Calculated properties

compound  system  functional  remark  result
glassy InGaZnO₄  Ga atom (bonded to 4 O at 1.82 to 1.94 Å), defect-free, quenched sample 4  HSE06 on r2SCAN geometries  such values missed their lab check; a learned potential made the glass  ⁷¹Ga quadrupole coupling C_Q (eQV_zz/h) 25.7 MHz
glassy Ga₂O₃  Ga atom (bonded to 4 O; 3.80 Å from the defect) at an O vacancy holding two H (charge +2; as one H on metal and a hydroxyl; the missing O was bonded to 3 Ga; nearest metals Ga at 1.8 Å, Ga at 1.8 Å, Ga at 2.6 Å, Ga at 3.1 Å and Ga at 3.5 Å)  r²SCAN  such values missed their lab check; a learned potential made the glass  ⁷¹Ga quadrupole coupling C_Q (eQV_zz/h) 22.4 MHz; asymmetry ηQ of the quadrupole coupling tensor 0.23
amorphous In-Ga-Zn oxide (In:Ga:Zn = 1:3:2)  Ga atom (bonded to 4 O; 2.34 Å from the defect) at interstitial H (charge -1; as a hydroxyl; nearest metals Ga at 2.3 Å, Zn at 2.5 Å, Ga at 2.8 Å, Zn at 2.8 Å and Ga at 2.9 Å)  r²SCAN  such values missed their lab check; a learned potential made the glass; metals trap two of the electrons, and in HSE06 such forms are almost never as stable as charge +1  ⁷¹Ga quadrupole coupling C_Q (eQV_zz/h) 20.0 MHz; asymmetry ηQ of the quadrupole coupling tensor 0.46
amorphous Ga-Zn mixed oxide with a molar Ga-to-Zn ratio of 5:1  Ga atom (bonded to 5 O; 3.17 Å from the defect) at interstitial H (charge -1; as a hydroxyl; nearest metals Ga at 2.3 Å, Zn at 2.8 Å, Ga at 3.0 Å, Ga at 3.1 Å and Ga at 3.1 Å)  r²SCAN  such values missed their lab check; a learned potential made the glass; metals trap two of the electrons, and in HSE06 such forms are almost never as stable as charge +1  ⁷¹Ga quadrupole coupling C_Q (eQV_zz/h) 19.9 MHz; asymmetry ηQ of the quadrupole coupling tensor 0.10